In₂Te₂S in Cc, #9 by r2SCAN+rVV10 → calculated density 5.32 g/cm³, energy relative to competing phases 46 meV per atom, E_coh 3.17 eV/atom
TaNb₂B₄ in Immm, #71 by r2SCAN → calculated density 9.35 g/cm³, energy relative to competing phases 16 meV per atom, E_coh 7.31 eV/atom, total DOS at the Fermi energy 0.27 per eV per atom
Li₂ZnGeTe₄ in I-4, #82 by r2SCAN → calculated density 4.59 g/cm³, energy relative to competing phases -3 meV per atom, E_coh 2.82 eV/atom
rock-salt NbC in Fm-3m by r2SCAN → calculated density 7.74 g/cm³, E_coh 7.65 eV/atom, total DOS at the Fermi energy 0.35 per eV per atom [measured: density 7.78 g/cm³ (B1 (rock salt)), cohesive energy 8.31 eV per atom (NaCl type)]